Computed values

LaCI (C2/m) by vdW-DF-cx → density 5.54 g/cm³, states at Fermi level 0.31 per eV per atom
ZrBeSi (P63/mmc) by r²SCAN+rVV10 → magnetic moment 0.0 μB per atom
NdCoSi2 (Cmcm) by r2SCAN meta-GGA → density 6.29 g/cm³, energy above competing phases -24 meV/atom, states at Fermi level 0.47 per eV per atom
copper containing trace tin at 200 °C under an applied +0.8 GPa by DFT (PBEsol) (remark: positive pressure is hydrostatic tension) → solute's relaxation volume 10.0 Å³, attempt frequency 3.15 THz
Ge: germanium with 1 B, 1 Sn and 2 H added, and 3 Ge removed, in charge state −1, structure a1c7ab by our DFT code (PBEsol) → energy from the start -1.17 eV
PbCdI3 (P-3m1) by HSE06 hybrid DFT → calculated least direct gap 2.48 eV
BaSrMg4Sb4 (P-3m1) by HSE06 hybrid DFT → calculated band gap 1.4 eV
CaThIr (Pnma) by r²SCAN+rVV10 → magnetic moment 0.0 μB per atom
IrB2 (R-3m) by r²SCAN+rVV10 → density 12.74 g/cm³, cohesive energy 6.77 eV/atom, states at Fermi level 0.50 per eV per atom
Mg3PN (Pnma) by r2SCAN meta-GGA → density 2.72 g/cm³, energy above competing phases -20 meV/atom, cohesive energy 3.55 eV/atom
Rh2(difluoroterephthalate)(fumarate)(pyrazine) by our DFT code (PBE-D4) → binding of CF4 22.4 kJ/mol, binding of NF3 19.6 kJ/mol, density 1.04 g/cm³, largest sphere that passes 5.3 Å
BaPt (Pm-3m) by DFT (PBE) → density 9.68 g/cm³, energy above competing phases 117 meV/atom, cohesive energy 4.39 eV/atom, states at Fermi level 0.02 per eV per atom
WSe2, doped with 10^18.9 cm⁻³ As, grown at 1025 °C with anion share 0.25 by HSE06 with charged-cell correction → acceptor level 0.158 eV
Zn(OH)2 (P-3m1), (0001) surface by r²SCAN+rVV10 → surface energy 0.3 J/m²
MoS2: monolayer MoS2 with 1 C added and 2 S removed, structure af882c by r2SCAN meta-GGA → energy from the start -1.25 eV
NV⁻ in 3C-SiC with cap Sn at (+1.6, +0.4, 0)% strain by our DFT code (PBE, 216 sites) → zero-field splitting D 825.5 MHz, rhombic splitting E 111 MHz
GaSb, doped with 10^19 cm⁻³ Cd, grown at 400 °C with anion share 0.5 by VASP (PBEsol with hybrid band edges) → log10 of the holes per cm³ 19.00, log10 of the compensating charge per cm³ 13.52, supersaturation -0.0416 eV
ScAlO3 (R3c) by r2SCAN meta-GGA → electronic permittivity by r2SCAN 3.91
OsPBr (P21/c) by r²SCAN+rVV10 → volume 19 Å³ per atom
LaRu2Si2 (I4/mmm) by r²SCAN+rVV10 → volume 18 Å³ per atom
Pd3Au (L12) at Au richness 1 by our DFT code (PBE, five facets) → mean work function 5.22 eV, spread of the work function 10 meV, mean surface stress 0.417 N/m
NaTaO2 (P63/mmc) by HSE06 hybrid DFT → calculated least direct gap 2.38 eV
BaRu4B4(110) (P42/n) by DFT (PBE) → work function 2.5 eV
Lu2Se3 (Fddd) by r²SCAN+rVV10 → density 7.35 g/cm³, energy above competing phases -129 meV/atom, cohesive energy 5.55 eV/atom